Calculated properties

cubic F6Rb2Se in No. 225 | DD-r²SCANH with spin-orbit coupling | Eg^dir − Eg (DD-r2SCANH): 0.12 eV
Na2UP2 in P-3m1 | r2SCAN | calculated E_gap: 0.00 eV
Pt–AlP–Si(110) junction with 2 atomic planes of AlP | PBEsol | log10 of the density of states at midgap: 13.90 per eV and cm² | work of separation: 1.90 J/m2 | interface slope parameter S: 0.072
monoclinic BiCl2LuO2 in No. 11 | r²SCAN+D4 | DOS effective mass of electrons mde: 2.62 mₑ | smallest splitting between the lowest and next conduction bands near the conduction band minimum: 0.00 eV | smallest principal value of the conduction-band effective mass tensor: 0.82 mₑ | largest principal value of the conduction-band effective mass tensor: 4.01 mₑ | energy separation to the next conduction band at the CBM: 0.00 eV | m*_DOS,h: 2.41 mₑ
hurlbutite (Be2CaO8P2) | r2SCAN | volumetric mass density: 2.90 g cm⁻³ | energy relative to competing phases: -57 meV/atom | cohesive energy: 5.92 eV atom⁻¹; vs measured: density 2.88 g/cm³ (hurlbutite, X-ray cell)
CuAlO2:Be ([Be] = 10^15 cm⁻³, growth temperature 900 °C, anion share 1, Cu share 1) | VASP (PBEsol with hybrid band edges) | log10 of the compensating charge concentration in cm⁻³: 17.3 | dopant chemical potential relative to saturation: -0.427 eV
AcPt2Pb2 in P4/nmm | r2SCAN | cell volume per atom: 25.3 A^3/atom
monoclinic Mo6S8Sn in No. 10 | r2SCAN | formation enthalpy: -0.54 eV atom⁻¹